First-principles data

CCSD(T)//ωB97X-D3(BJ) predicts that gaseous B(NH2)2 (name: diamidoboron) (remark: not checked against measurements) has a VIE of 7.80 eV, an IP_ad of 5.83 eV, an AEA of 0.16 eV and a vertical detachment energy of the anion of 0.33 eV.